DFT results

GGA-PBE predicts that selenium on the phosphorus site (Se_P) in GaAlNP (Pmm2, no. 25) (1 in 8) has a substitution energy E_sub of -0.18 eV. GGA-PBEsol predicts that mercury on the indium site (Hg_In) in ScInGa₂O₆ (R3, no. 146) (1 in 4) has a substitution energy E_sub of 4.72 eV.